Simulation summary

## MnAu3 (P4/mmm)
r2SCAN results
average volume per atom: 17 Å³ per atom

## YFeIn4 (Cmcm)
r2SCAN results
Y 4d contribution to N(E_F) in states per eV per Y atom: 0.56
Fe 3d contribution to N(E_F) in states per eV per Fe atom: 1.04
In 5s contribution to N(E_F) in states per eV per In atom: 0.060
In 5p contribution to N(E_F) in states per eV per In atom: 0.25

## VMn3Ir12 (P4/mmm)
r2SCAN results
N(E_F) with SOC: 0.83 per eV per atom
atomization energy per atom with SOC: 6.00 eV/atom

## ScRhIrSn (I-4m2)
r2SCAN results
absorptive part of the interband relative permittivity at 0.5 eV: 9.4
absorptive part of the interband relative permittivity at 0.75 eV: 10
absorptive part of the interband relative permittivity at 1 eV: 16
absorptive part of the interband relative permittivity at 1.25 eV: 15
absorptive part of the interband relative permittivity at 1.5 eV: 15
absorptive part of the interband relative permittivity at 2 eV: 18

## C36H36N2O3Zn (C2)
HSE06 results
calculated bandgap: 2.7 eV

## ZnBeSe2 (P3m1)
r2SCAN results
elastic stiffness C11: 121 GPa
elastic stiffness C12: 46.8 GPa
elastic stiffness C13: 35.4 GPa
elastic stiffness C33: 160 GPa
elastic stiffness C44: 32.9 GPa
elastic stiffness C14: 2.4 GPa

## Y3In3TiTe8 (R-3m)
r2SCAN+rVV10 results
4d orbital population per Y atom (occupied states): 1.9
5s orbital population per In atom (occupied states): 1.8
occupied In 5s band center relative to the Fermi level: -3.80 eV
5p orbital population per In atom (occupied states): 1.2
3d orbital population per Ti atom (occupied states): 2.7
occupied Ti 3d band center relative to the Fermi level: -2.25 eV

## Zn2NCl (Pna21)
r2SCAN results
electric field gradient V_zz at N: -0.63 ×10²¹ V/m²
N quadrupolar asymmetry parameter η_Q: 0.56
abs(C_Q) for N: 0.312 MHz
highest pure quadrupole resonance frequency of nitrogen: 0.277 MHz
electric field gradient V_zz at Cl: -4.53 ×10²¹ V/m²
Cl quadrupolar asymmetry parameter η_Q: 0.97